First-principles data

| compound | symmetry | case | theory | remark | result |
|---|---|---|---|---|---|
| Ba2OsBiO6 | R-3 | +1.5% uniaxial deformation along [1-100], cell otherwise fixed | DFT-PBEsol | not the ground state | min. optical phonon freq. at Γ (imag. as negative) 48.16 1/cm |
| MnFe2Ge3 | Cmmm | - | DFT-PBEsol | - | min. optical phonon freq. at Γ (imag. as negative) 135.5 1/cm |
| MgScSn2 | P4/mmm | - | DFT-PBEsol | - | min. optical phonon freq. at Γ (imag. as negative) 97.79 1/cm; phonon resistivity ρph perpendicular to c at T = 300 K 17.84 micro-ohm cm; phonon-induced electrical resistivity in the c direction at 300 K 25.03 micro-ohm cm; total EPC strength λ 0.638; electron mean free path (EMFP) at 300 K 5.772 nm |
| Sc4GaPS2 | P2/m | - | DFT-PBEsol | - | min. optical phonon freq. at Γ (imag. as negative) 122.8 1/cm; total EPC strength λ 0.207; electron mean free path (EMFP) at 300 K 10.05 nm |
| BeCuP | F-43m | - | DFT-PBEsol | - | min. optical phonon freq. at Γ (imag. as negative) 228.4 1/cm; mean electronic dielectric constant ε∞ 16.00; orientation-averaged phonon thermal conductivity at 300 K 4.721 W m⁻¹ K⁻¹; orientation-averaged phonon thermal conductivity at 300 K for isotopically pure material 4.747 W m⁻¹ K⁻¹; isotropically averaged refractive index n(λ → ∞) 4.000; birefringence n∥ − n⊥ relative to the optic axis 0.000 |
| CaCu5-type SrPt5 | - | +2.4% (10-10) biaxial strain | DFT-r2SCAN | - | min. optical phonon freq. at Γ (imag. as negative) 55.55 1/cm |
| InGaPSb | P3m1 | - | DFT-PBEsol | - | min. optical phonon freq. at Γ (imag. as negative) 34.49 1/cm |
| molybdenum trisulfide | Imma | - | HISS | - | min. optical phonon freq. at Γ (imag. as negative) -248.7 1/cm |